Computed values

## Al7NAs6 [R3]
PBEsol results
bulk modulus: 82 GPa

## Pb2SnCl6 [R-3m, rhombohedral]
LDA results
bulk modulus: 24 GPa

## AsSe4SF [P1, triclinic]
HSE06+D3(BJ) results
bulk modulus: 15 GPa

## Ca3Hg2Ga [P4/mmm, tetragonal]
r2SCAN results
bulk modulus: 42 GPa